Computed values

1. monoclinic Pt4Pd2Mg (C2/m): r²SCAN calculated band gap 0.00 eV
2. Tl8Po3 (C2/m): r2SCAN+rVV10 calculated band gap 0.00 eV
3. orthorhombic K4IBr2Cl (Imma): HSE06 calculated band gap 5.19 eV
4. hexagonal Sn2Pd3Y (P6_3/mmc): r²SCAN calculated band gap 0.00 eV
5. triclinic K2Mg[B6O7(OH)6]2·4H2O (P-1): HSE06 calculated band gap 7.47 eV
6. monoclinic AgK6Br5 (C2/m): HSE06 calculated band gap 3.32 eV
7. monoclinic ULiBr2Cl4 (C2): HSE06 calculated band gap 2.94 eV
8. orthorhombic VTaGe (Pnma): r²SCAN calculated band gap 0.00 eV
9. triclinic C36H26Cl2N2O8 (P-1): HSE06 calculated band gap 2.78 eV
10. MgHfCu2 (Fm-3m): r²SCAN calculated band gap 0.00 eV
11. cubic In5S8 (F-43m): r²SCAN calculated band gap 0.00 eV
12. Ra2Al2O5 (Ima2): HSE06 calculated band gap 3.94 eV
13. rhombohedral NdBr2F (R3m): HSE06 (remark: 4f levels left out) calculated band gap 4.76 eV
14. trigonal Ta2ScK3O8 (P-3m1): r²SCAN calculated band gap 4.66 eV
15. orthorhombic Ag2BaO3 (Pmmn): HSE06 calculated band gap 0.00 eV
16. RbAg2TaS4 (Ama2): HSE06 calculated band gap 3.04 eV
17. Na3ScF6 (P21/c): HSE06 calculated band gap 9.33 eV
18. Mg2MnIrO6 (R3): r2SCAN+U calculated band gap 0.00 eV
19. orthorhombic IrNi3La3 (Cmcm): r²SCAN calculated band gap 0.00 eV
20. K5OI2Br (Immm): HSE06 calculated band gap 2.63 eV
21. monoclinic niobium dioxide (P2_1/c): GW (G0W0 from r2SCAN) calculated band gap 0.90 eV; vs measured: NbO2 (I41/a): band gap 0.88 eV
22. hexagonal AgCuBa2P2 (P-6m2): HSE06 calculated band gap 0.34 eV
23. monoclinic BiTl5Se4 (C2/m): HSE06 calculated band gap 0.59 eV
24. orthorhombic CoBi3O7 (Ama2): HSE06 calculated band gap 1.36 eV